First-principles data

r2SCAN ΔSCF run on a-InGaZnO4 obtained at a quenching rate of 270 K ps⁻¹, O atom (of those within 4 Å) whose 1s level changes most at an O vacancy (charge +2) (remark: not checked against measurements; a learned potential made the glass; without the cell's charged background, about 0.2 eV higher per unit of positive charge; some sites aren't minima in HSE06; some sites include a lasting rearrangement of the glass) finished: mean O 1s core-level binding-energy shift over 32 sites (relative to the O mean in the defect-free film) = 0.59 eV, O 1s BE shift vs. the defect-free film's O mean (lowest of 32 sites) = -0.94 eV, XPS binding-energy shift of O 1s from the oxygen average in the defect-free film (highest value among 32 sites) = 1.40 eV, O 1s XPS binding energy shift from the oxygen average of the defect-free film, mean of the 4 sites coordinated to 2 In and 1 Ga = -0.02 eV, O 1s XPS binding energy shift from the oxygen average of the defect-free film, mean of the 3 sites coordinated to 2 In and 2 Zn = 0.30 eV, O 1s XPS binding energy shift from the oxygen average of the defect-free film, mean of the 6 sites coordinated to 1 In and 2 Ga = 1.15 eV